Calculated properties

crystal  symmetry  case  functional  result  expt.
tetragonal Mg2Hf2Zr  I4/mmm, tetragonal  -  PET-OMat-S (machine-learned potential)  softest optical mode frequency at q = 0 (negative if unstable) 68.53 cm⁻¹  -
trigonal Ru6PtNi2  P-3m1, trigonal  -  LDA (VWN)  DOS within ~0.2 eV of E_F 1.282 states/eV per atom  -
SbOBr  P4/nmm  +4.5% biaxial strain in the (001) plane, other dimensions held  r2SCAN+D3(BJ)  directionally averaged hole effective mass (harmonic mean) 0.900 m_e; total energy per atom referenced to zero strain 42.75 meV atom⁻¹; mean biaxial stress (tension positive) 7.005 GPa  -
tetragonal BaCa2GaO4F  I4/mcm, tetragonal  -  DFT-HSE06  length of lattice vector a 6.657 angstrom; lattice parameter c 11.15 angstrom; mass density 4.976 g/cc; mean nearest-neighbor separation 2.134 angstrom; shortest Ba nearest-neighbour distance 2.788 angstrom; distance from barium to the furthest atom in its first coordination sphere 2.848 angstrom  -
orthorhombic ordered Ta0.5Nb0.5RuCu2  Pmm2, orthorhombic  +2% uniaxial strain along [001], other dimensions held  DFT-r2SCAN  DOS within ~0.2 eV of E_F 0.668 states/eV per atom; total energy per atom referenced to zero strain 3.912 meV atom⁻¹; uniaxial stress (+ tensile, − compressive) 4.704 GPa  -
cubic ScCu7O12  Im-3, cubic  -  DFT-HSE06  DOS within ~0.4 eV of E_F 0.209 states/eV per atom  -
tetragonal HgF  I4/mmm, tetragonal  at 1.5 GPa  r2SCAN+D3(BJ)  softest optical mode frequency at q = 0 (negative if unstable) 43.87 cm⁻¹  -
monoclinic CsVSe2  C2/c, monoclinic  spins alternating (110) planes  DFT-PBEsol  V/N 31.8 Å^3/atom  -
hexagonal ordered Ge0.75Si0.25C  P-6m2, hexagonal  -1% uniaxial strain along [11-20]  HLE16  electron effective mass 0.55 m_e  -
rhombohedral ordered In0.2Al0.8P0.2As0.8  R3m, rhombohedral  -  HLE17  directionally averaged hole effective mass (harmonic mean) 0.312 m_e  -
orthorhombic Cu2ZnSnS4  Ama2, orthorhombic  +1.6% uniaxial strain along [100]  DFT-PBEsol  reflectance R at λ = 589 nm 25.04 %; refractive index at 589 nm 2.776; absorption index k at 589 nm 0.746; refractive index at 193 nm 2.135; absorption index k at 193 nm 2.113  unstrained Cu2ZnSnS4 (I-4): refractive index 2.817 (at 590.4 nm, 300 K, spectroscopic ellipsometry)
monoclinic Cu2CaSiS3Se  Cm, monoclinic  -  DFT-r2SCAN  electron effective mass 0.38 m_e  -
tetragonal V2Ru4ZnSi  P4/nmm, tetragonal  -  AM05  DOS within ~0.4 eV of E_F 0.355 states/eV per atom  -
rhombohedral Ta6Pt7  R-3m, rhombohedral  -  DFT-HSE06  E_f -0.55 eV/atom  -
orthorhombic Al4ZrGeS10  Amm2, orthorhombic  +1% biaxial strain in the (100) plane, other dimensions held  DFT-r2SCAN  directionally averaged hole effective mass (harmonic mean) 0.561 m_e; total energy per atom referenced to zero strain 2.036 meV atom⁻¹; mean biaxial stress (tension positive) 1.639 GPa  -
HfZr2Se6  P-31c  -1% biaxial strain in the (0001) plane  r2SCAN+D3(BJ)  out-of-plane strain normal to (0001) 0.446 %  -
Mg2SnSiN4  I-4  -2% uniaxial strain along [001]  DFT-PBEsol  total (electronic + ionic) dielectric constant 9.5  -
tetragonal Ti2CrN3  I4/mmm, tetragonal  -  DFT-PBEsol  orbital moment of the most magnetic element -0.037 Bohr magnetons; polycrystalline Poisson's ratio ν (Hill average) 0.247; isotropic aggregate V_P 9.483 km s⁻¹; transverse elastic wave velocity in the polycrystal 5.494 km s⁻¹; Debye temperature from elastic wave velocities 871.4 K  -
orthorhombic CaLaAuSSe2  Cmcm, orthorhombic  -  M08-SO  computed band gap 3.92 eV  -
monoclinic ordered PbS0.4Se0.4Te0.2  C2/m, monoclinic  -0.75% uniaxial strain along [010]  PET-OMAD-S (machine-learned potential)  total energy per atom referenced to zero strain 0.625 meV atom⁻¹; uniaxial stress (+ tensile, − compressive) -0.956 GPa  -
orthorhombic La2Ni2Au  Cmmm, orthorhombic  -2.4% biaxial strain in the (001) plane  MACE-MPA-0 (machine-learned potential)  total energy per atom referenced to zero strain 8.194 meV atom⁻¹; mean biaxial stress (tension positive) -2.553 GPa  -
Ta2NiAs  P21/m  -  DFT (LDA)  computed band gap 0.00 eV  -
SrYMg4Pt2  Amm2  -2% uniaxial strain along [100]  BEEF-vdW  DOS within ~0.2 eV of E_F 0.612 states/eV per atom  -
Sn4SSe3  C2/m  -2.4% uniaxial strain along [001], other dimensions held  DFT-PBEsol  total energy per atom referenced to zero strain 5.147 meV atom⁻¹; uniaxial stress (+ tensile, − compressive) -2.508 GPa  -